[r²SCAN] LaNi2GeN (C2/c), neutral Ge vacancy, 30-atom cell: density of states within about 0.4 eV of the Fermi level = 0.668 states/eV per atom
[v2-sregTM] BaPd5 (P6/mmm), La substituting for Ba, 1 in 6: density of states within about 0.4 eV of the Fermi level = 0.854 states/eV per atom
[GGA-PBEsol] TiTaGe (P31m), Zr_Ti, 1 of 9 replaced: density of states within about 0.4 eV of the Fermi level = 0.751 states/eV per atom
[mBEEF] ferroferric oxide (I4_1/amd): density of states within about 0.4 eV of the Fermi level = 0.501 states/eV per atom, spin polarisation near the Fermi level = -99.93 %, largest spin moment on one atom = 4.048 μB [expt.: Fe3O4 (Fd-3m): ordered moment = 4 μB (powder, for Fe, 298 K, A (tetrahedral) site, room temperature uncertain)]
[GGA-PBEsol] Ca3LaY3Te8 (R-3m), neutral Te_Ca, 30-atom host supercell (remark: doubtful: the cell, or its vacuum, may be too small for this result): density of states within about 0.4 eV of the Fermi level = 0.267 states/eV per atom
[HSE] PdPtSi4 (Fdd2) (remark: doubtful: the k-mesh, or the interpolation on it, may be too coarse): density of states within about 0.4 eV of the Fermi level = 0.267 states/eV per atom
[r²SCAN] Ta5AlSi2 (I4/mcm), Ge substituting for Si, 25% Ge: density of states within about 0.4 eV of the Fermi level = 0.261 states/eV per atom
[vdW-DF2] Ba4In2O (P2_1/m): density of states within about 0.4 eV of the Fermi level = 0.773 states/eV per atom
[HSE] LaAu2Ge2 (P4/nmm), neutral V_Au (4-fold site), 30-atom host supercell: density of states within about 0.4 eV of the Fermi level = 0.321 states/eV per atom
[GGA-PBEsol] CeAu4Zn2 (I4/mmm): density of states within about 0.4 eV of the Fermi level = 1.474 states/eV per atom, spin polarisation near the Fermi level = 38.26 %, largest spin moment on one atom = 0.478 μB
[GGA-PBEsol] Zr2PdAu (P4/mmm): density of states within about 0.4 eV of the Fermi level = 0.975 states/eV per atom
[HISS] Sc2CuGa2 (P4/mbm), neutral V_Ga, 30-atom host supercell: density of states within about 0.4 eV of the Fermi level = 0.429 states/eV per atom
[r²SCAN] Sc4GeSe3 (I4/mmm), neutral N_i, 32-atom host supercell: density of states within about 0.4 eV of the Fermi level = 0.363 states/eV per atom
[r2SCAN+SOC] Ti2GaC (R-3m): density of states within about 0.4 eV of the Fermi level = 0.361 states/eV per atom
[DFT-LDA] ScNiCuSn (F-43m): density of states within about 0.4 eV of the Fermi level = 0.429 states/eV per atom
[HSE] TaReSi (P31m), neutral V_Si (9-fold site), 27-atom host supercell: density of states within about 0.4 eV of the Fermi level = 0.304 states/eV per atom
[HSE] Zr4O (R-3), neutral O vacancy (site 1 of 2), 30-atom cell: density of states within about 0.4 eV of the Fermi level = 0.422 states/eV per atom
[HSE] SnGe3 (C2): density of states within about 0.4 eV of the Fermi level = 0.023 states/eV per atom
[r²SCAN] Ni3Cu3Al2 (P3m1), Pd substituting for Ni (next to 12 Ni), 16.7% Pd: density of states within about 0.4 eV of the Fermi level = 0.666 states/eV per atom, spin polarisation near the Fermi level = -40.32 %, net spin moment of the cell = 2.639 μB, largest spin moment on one atom = 0.830 μB
[r²SCAN] NbRuNiAl (I-4m2): density of states within about 0.4 eV of the Fermi level = 0.628 states/eV per atom
[rev-vdW-DF2] Hf6PdAs2 (P31m): density of states within about 0.4 eV of the Fermi level = 0.620 states/eV per atom
[N12] CoNiCu2 (P3m1): density of states within about 0.4 eV of the Fermi level = 0.901 states/eV per atom, spin polarisation near the Fermi level = -56.67 %, largest spin moment on one atom = 1.507 μB
[GGA-PBEsol] Mo2GaC MAX phase, Se_C, 1 of 8 replaced: density of states within about 0.4 eV of the Fermi level = 0.562 states/eV per atom
[optB88-vdW] Zr2TiGa2 (C2/m), Nb substituting for Ti, 1 in 7: density of states within about 0.4 eV of the Fermi level = 0.950 states/eV per atom